formula	symmetry	system	theory	isotropic average of the lattice thermal conductivity κ_l at room temperature from MLP-based BTE calculations [W m⁻¹ K⁻¹]	lattice contribution to the thermal conductivity at room temperature, maximum over all directions (Boltzmann transport, machine-learnt potential) [W m⁻¹ K⁻¹]	LTC in the most thermally resistive direction at room temperature from the phonon Boltzmann equation with MLIP force constants [W m⁻¹ K⁻¹]	highest-to-lowest directional ratio of lattice thermal conductivity κ_l at room temperature obtained by solving the BTE with a machine learning potential (MLP)	isotopically pure mean κ_L at room temperature (MLIP, BTE) [W m⁻¹ K⁻¹]	average phonon broadening relative to mode frequency at room temperature from the BTE with a machine-learning force field [%]	experiment
K2Li2Te4Ti	P4_2/mcm	temperature: 300	Boltzmann equation in PET-MAD, on a structure that the potential relaxed and DFT didn't	0.36	0.39	0.32	1.23	0.37	6.8	-
As2O8PbZr	I-4	temperature: 300	Boltzmann equation in PET-MAD (on a structure that the potential relaxed and DFT didn't)	2.30	2.80	1.40	2.04	2.30	2.6	-
ZnS	P42/mnm	temperature: 300	Boltzmann equation in PET-MAD, on a structure that the potential relaxed and DFT didn't	14.78	17.70	13.33	1.33	15.50	1.9	ZnS (zincblende, F-43m): thermal conductivity 26.4 W/(m K) (273 K, natural mineral)
CsMg2BiTe	I4mm	temperature: 300	Boltzmann equation in PET-MAD, on a structure that the potential relaxed and DFT didn't	1.33	1.74	0.50	3.49	1.36	2.6	-
Li2O4U	Cmmm	temperature: 300	Boltzmann equation in PET-OMat, on a structure that the potential relaxed and DFT didn't	13.53	25.42	7.22	3.52	13.61	2.0	-
P2S	Ama2	temperature: 300	Boltzmann equation in PET-MAD, on a structure that the potential relaxed and DFT didn't	6.63	10.37	3.88	2.67	6.66	1.3	-
La4O5S	P-3m1	temperature: 300	Boltzmann equation in PET-MAD, on a structure that the potential relaxed and DFT didn't	2.56	2.87	1.96	1.46	2.57	3.5	-
chalcopyrite AgGaS2	I-42d	temperature: 300	Boltzmann equation in PET-MAD, on a structure that the potential relaxed and DFT didn't	0.98	1.03	0.87	1.18	0.98	4.0	thermal conductivity 0.015 W/(cm K) (chalcopyrite)
CaN2W	P6_3/mmc	temperature: 300	Boltzmann equation in PET-MAD, on a structure that the potential relaxed and DFT didn't	59.37	76.93	24.25	3.17	66.96	0.3	-
Ba2BiO6Sm	P2_1/c	temperature: 300	Boltzmann equation in PET-OMat, on a structure that the potential relaxed and DFT didn't	1.66	1.84	1.36	1.36	1.66	4.0	-
BaPtO2	Cmcm	temperature: 300	Boltzmann equation in PET-MAD, on a structure that the potential relaxed and DFT didn't	4.30	8.34	1.96	4.26	4.33	3.4	-
Ba2MgO6W	Fm-3m	temperature: 300	Boltzmann equation in PET-OMAD, on a structure that the potential relaxed and DFT didn't	6.28	6.28	6.28	1.00	6.36	1.8	-